DFT (r2SCAN) run on Hf4Mn3Rh (P2/m) finished: ΔEf = -0.24 eV/atom
DFT (r2SCAN) run on MnSbS2 (P2/c) finished: ΔEf = -0.55 eV/atom
r2SCAN+rVV10 run on Tl3Ho2PuS6 (C2/m) finished: ΔEf = -1.67 eV/atom
r2SCAN+rVV10 run on MgGeS3 (C2/m) finished: ΔEf = -0.86 eV/atom
DFT (r2SCAN) run on LaScPd6 (P4/mmm) finished: ΔEf = -0.83 eV/atom
DFT (r2SCAN) run on CaCo2Sn2 (C2/m) finished: ΔEf = -0.11 eV/atom
DFT (r2SCAN) run on LiPdPb (P63/mmc) finished: ΔEf = -0.42 eV/atom
DFT (r2SCAN) run on Mn4Co3Ni (I4/mmm) finished: ΔEf = -0.18 eV/atom
DFT (r2SCAN) run on Ti6CoGe2 (P-62m) finished: ΔEf = -0.51 eV/atom
DFT (r2SCAN) run on Ta3Nb2Au (P4/mmm) finished: ΔEf = -0.03 eV/atom
DFT (r2SCAN) run on Ir2Cu2Zn3 (P-1) finished: ΔEf = -0.11 eV/atom
DFT (r2SCAN) run on Na2TiGeS5 (Cmc21) finished: ΔEf = -1.14 eV/atom